Simulation summary

## a-InGaZnO4 with OH coverage of 6.9 nm⁻², O atom (in Cl2HOTi; bonded to H and Ti, and to Ga of the surface) of the adsorbed product of the step O-TiCl3* + H2O → O-TiCl2(OH)* + HCl (earlier: TiCl4 binds at O-H and loses Cl as HCl), coverage 0.86 × 10¹⁴ cm⁻²
r2SCAN ΔSCF on r2SCAN+rVV10 geometries results
remark: not checked against measurements; one small patch, and a learned potential made the glass; the surface is metastable, as it has a lower form; the product may have lower forms
core-level O 1s binding-energy shift (relative to O bonded to 2 H in gaseous H2O): -2.59 eV
initial-state part of the O 1s shift (relative to O bonded to 2 H in gaseous H2O): 0.51 eV
final-state (screening) part of the O 1s shift (relative to O bonded to 2 H in gaseous H2O): -3.10 eV

## amorphous indium gallium zinc oxide with an atomic ratio of In:Ga:Zn = 3:2:1, O atom (neighbours In at 2.07 Å (which has 5 O), In at 2.16 Å (5 O), In at 2.17 Å (5 O), In at 2.30 Å (5 O)), melt-quench model no. 6, without defects
LAK ΔSCF on r2SCAN geometries results
remark: not checked against measurements; a learned potential made the glass
core-level O 1s binding-energy shift (relative to its element's mean in the defect-free film): 0.09 eV

## amorphous InGaZnO4 with an amorphous SiO2 overlayer, O atom (bonded to 1 O at 1.44 Å and 2 Ga at 1.93 to 2.11 Å; 4.2 Å from the defect's centre; 5.7 Å into the amorphous InGaZnO4 from the other interface) at interstitial O (charge 0; 6.2 Å into the amorphous InGaZnO4 from the interface) in a stack
HSE06 ΔSCF results
remark: atoms' shifts narrowly missed their lab check; one small model of the interface; includes a wider rearrangement of the stack; atoms move off their sites
core-level O 1s binding-energy shift (relative to the same atom without the defect): 2.57 eV

## amorphous ternary oxide containing indium and gallium in a mole ratio of 2 to 1, O atom (of those within 4 Å) whose 1s level changes most at interstitial H (charge -1)
r2SCAN ΔSCF results
remark: not checked against measurements; a learned potential made the glass; without the cell's charged background, about 0.2 eV higher per unit of positive charge; some sites aren't minima in HSE06; some sites include a lasting rearrangement of the glass; most sites probably have a lower form
core-level O 1s binding-energy shift (relative to its element's mean in the defect-free film, mean over the 6 sites where it's bonded to 3 In and 1 Ga): -0.13 eV
core-level O 1s binding-energy shift (relative to its element's mean in the defect-free film, mean over the 4 sites where it's bonded to 4 In): -0.35 eV

## HfZrO4 (space group Pc), Ta on Hf's site next to a vacancy of Zr, polar orthorhombic phase, Hf and Zr in alternate (001) planes, charge -1, atom: O with 1 O at 1.49 Å and 1 Hf at 2.12 Å, 1.7 Å from the defect
r2SCAN ΔSCF results
remark: such values missed their lab check
core-level O 1s binding-energy shift (relative to the same site in the perfect crystal): 1.32 eV
core-level O 1s binding-energy shift (relative to the mean over O's sites in the perfect crystal): 1.10 eV
initial-state part of the O 1s shift (relative to the same site in the perfect crystal): 1.10 eV
final-state (screening) part of the O 1s shift (relative to the same site in the perfect crystal): 0.22 eV

## amorphous InGa3Zn2O8 with an amorphous HfO2 overlayer, O atom (bonded to 3 Hf at 2.02 to 2.29 Å; 2.1 Å from the defect's centre; 5.6 Å into the amorphous HfO2 from the other interface) at an O vacancy (charge +2; 5.8 Å into the amorphous HfO2 from the interface) in a stack
r2SCAN ΔSCF on HSE06 geometries results
remark: atoms' shifts narrowly missed their lab check; one small model of the interface
core-level O 1s binding-energy shift (relative to the mean line inside the amorphous HfO2 without the defect): 0.47 eV

## amorphous HfO2 film on a monolayer of WSe2, O atom (bonded to 2 Hf at 1.95 to 1.99 Å with an angle of 108°; 4.0 Å from the defect's centre; 0.8 Å into the amorphous HfO2 from the interface) at a Se vacancy with added 2 H (charge -1; spin moment 1 μB; 2.0 Å into the monolayer WSe2 from the interface) in a stack
PBEsol ΔSCF on HSE06+D3(BJ) geometries results
remark: atoms' shifts narrowly missed their lab check; one small model of the interface; the mean of any spin-split line
core-level O 1s binding-energy shift (relative to the same atom without the defect): 0.09 eV

## amorphous InGaZnO4 with an amorphous HfO2 overlayer, O atom (bonded to 4 Hf at 2.20 to 2.46 Å; 1.3 Å from the defect's centre; 3.0 Å into the amorphous HfO2 from the interface) at an O vacancy (charge +2; 3.7 Å into the amorphous HfO2 from the interface) in a stack
HSE06 ΔSCF results
remark: atoms' shifts narrowly missed their lab check; one small model of the interface; includes a wider rearrangement of the stack
core-level O 1s binding-energy shift (relative to the same atom without the defect): 0.63 eV